When MgScPt (Cmcm) is calculated with mBEEF (remark: doubtful: it includes the strain energy of another functional's geometry), the formation energy is -1.0 eV/atom.